Comparing methods with experiment: density

K2Se3 (Cmc21): calculated: DFT (PBE) 3.272 g/cm³; DFT (PBEsol) 3.588 g/cm³; DFT (r2SCAN) 3.38 g/cm³ | lab: 3.31 g/cm³ (directly measured, not X-ray density)
B (P42/nnm): calculated: DFT (r2SCAN) 2.33 g/cm³ | lab: 2.31 g/cm³ (tetragonal (50 atoms per cell))
antiperovskite La3InN (Pm-3m): calculated: DFT (r2SCAN) 6.67 g/cm³; DFT (PBE) 6.67 g/cm³; DFT (PBEsol) 6.976 g/cm³ | lab: 6.821 g/cm³ (cubic, calculated from X-ray lattice parameter)
Ca3(PO4)2 (P21/c): calculated: DFT (r2SCAN) 2.53 g/cm³ | lab: 2.863 g/cm³ (α, X-ray lattice parameters); 2.86 g/cm³ (α); 2.814 g/cm³ (α, directly measured, not X-ray); 2.866 g/cm³ (α-TCP, theoretical density from cell)
cooperite (PtS): calculated: HSE06+D3 10.49 g/cm³; DFT (PBEsol) 10.3 g/cm³; DFT (PBE) 9.913 g/cm³ | lab: 10.254 g/cm³ (cooperite, 298 K, X-ray diffraction); 10.04 g/cm³ (cooperite, tetragonal); 10.25 g/cm³ (tetragonal, 298 K); 10.2 g/cm³ (cooperite, calculated from X-ray cell)
monoclinic Mg2B2O5: calculated: PBE0 2.91 g/cm³; DFT (r2SCAN) 2.91 g/cm³ | lab: 2.91 g/cm³ (suanite, measured specific gravity)
K2PbP4O12 (I-4): calculated: DFT (r2SCAN) 3.53 g/cm³ | lab: 3.524 g/cm³ (tetragonal, X-ray diffraction)
zircosulfate (Zr(SO4)2·4H2O): calculated: r2SCAN+rVV10 2.89 g/cm³ | lab: 2.8 g/cm³ (orthorhombic, X-ray)